Q: What does DD-RSH-CAM give for a Br vacancy (V_Br) in CuLi₂NaBr₄ [#121]?
A: The (+/0) charge transition level above the VBM is 4.80 eV, the (+/0) charge transition level below the CBM is 1.87 eV, the (0/-) charge transition level above the VBM is 4.84 eV and the (0/-) charge transition level below the CBM is 1.83 eV.

Q: What does r2SCAN with HSE06 band edges give for a Li substitutional on Sr (Li_Sr) in Sr₂Ge₃O₈ [#12]?
A: The ZPL position for electron capture by a center of charge 0 is 3.47 eV, the Franck-Condon shift d_FC for capture of an electron by a center of charge 0 is 1.24 eV, the mean energy of the phonons coupled to electron capture by a center of charge 0 is 63 meV, the lower bound on the Huang–Rhys factor S for electron capture in charge state 0 is 19.8, the classical energy barrier to non-radiative electron capture by the defect in charge state 0 is 1.01 eV and the photoluminescence peak energy for radiative recombination of a conduction-band electron with the defect in charge state 0 is 2.24 eV.

Task: estimate the r2SCAN meta-GGA result for a dilute Mn dopant in IrBaP [#198] (remark: it replaces Ir; with a chemical potential of -0.79 eV for the replaced atom).
Answer: solution energy E_sol (elemental solute reference) 0.63 eV

Q: What does r2SCAN+rVV10 give for the (102) face of tetragonal Pb₂CsCl₅ (top layer Pb, then 2 Cl, from the bulk band edges)?
A: The electron affinity (EA) is 2.40 eV.

Task: estimate the HSE06 hybrid DFT result for the (110) face of SnMg₂GeN₄ [#31] (top layer GeN, then MgN, from the bulk band edges).
Answer: VBM depth below vacuum 5.98 eV

Q: What does r2SCAN meta-GGA give for the (101̄0) face of AlInBa₂O₅ [#194] (top layer half a plane of O, then Ba₃In₂O₂, 4 O and Ba₂Al₄O₄, from the bulk band edges)?
A: The VBM depth below vacuum is 5.32 eV.

Q: What does r2SCAN with HSE06 band edges give for a Si substitutional on vanadium (Si_V) in gurimite (V₂Ba₃O₈)?
A: The PL FWHM (300 K, electron capture, initial charge 0) is 0.60 eV.

Q: What does r2SCAN meta-GGA give for the (110) face of Sc₄O [#64] (top layer half a plane of O, then 2 Sc)?
A: The mean in-plane tensile surface stress is 0.3 N/m.

Q: What does r2SCAN+rVV10 give for the (101) face of rutile-type CaCl₂ (top layer Cl, then Ca)?
A: The specific surface energy is 0.43 J m-2.

Task: estimate the r2SCAN meta-GGA result for the (110) face of cuprite (Cu₂O) (top layer half a plane of Cu, then CuO).
Answer: specific surface energy 0.99 J m-2

Q: What does HSE06 hybrid DFT give for interstitial N complexed with a S substitutional on N (Nᵢ–S_N) in wurtzite GaN (remark: the host may rearrange around S_N–N_i(+2))?
A: The (2+/+) charge transition level above the VBM is 0.66 eV and the (2+/+) charge transition level below the CBM is 2.54 eV.

Task: estimate the r2SCAN meta-GGA result for a random solid solution of Nb₃Te₀.₅Sn₀.₅ [#223].
Answer: enthalpy of formation -0.27 eV atom⁻¹

Q: What does r2SCAN meta-GGA give for the (100) face of cubic V₂HfO₇ [#205] (top layer O, then V, from the bulk band edges)?
A: The electron affinity (EA) is 6.23 eV.

Task: estimate the r2SCAN+rVV10 with HSE06 band edges result for a Sn substitutional on In (Sn_In) in In₄CdAs₄Se [#160] (Wyckoff site 3a, (x, y, z) = (0, 0, 0.4), atomic chemical potentials minimizing the defect formation energy) (remark: Its formation energy is below zero at every Fermi level, so either the crystal takes up this defect in bulk, or a competing phase that would limit it isn't listed).
Answer: formation energy for E_F in the middle of the band gap -0.46 eV

Q: What does r2SCAN+rVV10 with HSE06 band edges give for a Ni substitutional on Sn (Ni_Sn) in SnS₂ [#166] (6c site (0, 0, 0.44)) (remark: further charges may be stable)?
A: The emission FWHM at 300 K for hole capture in charge state -1 is 0.36 eV.

Task: estimate the r2SCAN+rVV10 result for the (101̄0) face of La₂CaSe₃ [#164] (top layer half a plane of CaSe, then LaSe).
Answer: perpendicular relaxation of the outermost calcium atoms away from the slab's central plane -0.30 Å and perpendicular relaxation of the outermost selenium atoms away from the slab's central plane 0.00 Å

Task: estimate the r2SCAN meta-GGA result for double perovskite OsCuSr₂O₆.
Answer: magnetic moment 0.10 μ_B/atom

Task: estimate the r2SCAN+rVV10 with HSE06 band edges result for TlBiS2 [R-3m].
Answer: p-type pinning level above the valence band edge -0.27 eV and n-type pinning energy below the conduction band minimum -0.16 eV

Q: What does r2SCAN meta-GGA give for the (0001) face of BiLiF₆ [#148] (top layer half a plane of Li, then 3 F, from the bulk band edges)?
A: The VBM depth below vacuum is 9.84 eV.

Task: estimate the r2SCAN+rVV10 with HSE06 band edges result for a Tb antisite on the Dy site (Tb_Dy) in DyTb₂Cs₃S₆ [#12].
Answer: number of unpaired electrons outside 4f shells in charge state +1 1 and number of unpaired electrons outside 4f shells in charge state 0 0.00

Task: estimate the r2SCAN with HSE06 band edges result for a K vacancy (V_K) in K₂OHBr [#11] (at (0.2, 0.25, 0.38) on a 2e lattice site) (remark: further charges may be stable).
Answer: no. of unpaired electrons for defect charge 0 1 and no. of unpaired electrons for defect charge -1 0.00

Q: What does r2SCAN+rVV10 with HSE06 band edges give for interstitial In in BiInTe2 [R3m] (in the growth that favours it most) (remark: further charges may be stable; The perfect crystal gains by a distortion that a defect or a carrier set off in another calculation, so it is probably unstable at 0 K, and these numbers are for the undistorted form)?
A: The formation energy in the +1 charge state with the Fermi level at the valence band maximum is 0.54 eV and the formation energy in the -1 charge state with the Fermi level at the valence band maximum is 0.71 eV.

Task: estimate the HSE06 hybrid DFT result for the (110) face of ordered SrTe₀.₂Se₀.₈ [#87] (top layer SrTe, then SrSe, from the bulk band edges).
Answer: VBM depth below vacuum 5.50 eV

Q: What does HSE06 hybrid DFT give for the (001) face of SnSrSiS₄ [#11] (top layer Sn, then S, from the bulk band edges)?
A: The VBM depth below vacuum is 6.36 eV.

Task: estimate the r2SCAN with HSE06 band edges result for O vacancy in pre-perovskite PbTiO3 [I4/m] (site 8h at 0.26 0.55 0).
Answer: (2+/+) charge transition level above the VBM 2.72 eV, (2+/+) charge transition level below the CBM 0.79 eV, (+/0) charge transition level above the VBM 2.81 eV, (+/0) charge transition level below the CBM 0.71 eV, (0/-) charge transition level above the VBM 3.16 eV and (0/-) charge transition level below the CBM 0.36 eV

Q: What does HSE06 hybrid DFT give for a H interstitial (Hᵢ) in BaGeOF₄ [#57]?
A: The (+/-) charge transition level above the VBM is 4.52 eV and the (+/-) charge transition level below the CBM is 1.76 eV.

Q: What does HSE06 hybrid DFT give for the (100) surface of ZnTa2O6 [Imm2] (ending in 2 O over ZnTa2O2, from the bulk band edges)?
A: The electron affinity (EA) is 3.58 eV.

Task: estimate the r2SCAN with HSE06 band edges result for a N substitutional on O (N_O) in Ba₃As₂P₄O₁₆ [#15] (8f (0.16, 0.43, 0.34)).
Answer: PL FWHM (300 K, electron capture, initial charge 0) 0.74 eV

Task: estimate the r2SCAN with HSE06 band edges result for a S substitutional on F (S_F) in rhombohedral GaF₃ (remark: further charges may be stable).
Answer: emission FWHM at 300 K for hole capture in charge state -1 0.73 eV

Q: What does HSE06 hybrid DFT give for C4H18Ca2Cl4O8 [P21/c]?
A: The computed single-layer band gap is 6.40 eV.

Task: estimate the r2SCAN+rVV10 with HSE06 band edges result for a Sb antisite on the Se site (Sb_Se) in YSbSe₃ [#11] (at (0.42, 0.25, 0.34) on a 2e lattice site).
Answer: PL FWHM (300 K, electron capture, initial charge 0) 0.26 eV

Q: What does r2SCAN meta-GGA give for the (001) face of Cr₂Zr [#141] (top layer 2 Cr, then Zr)?
A: The work function φ is 3.67 eV.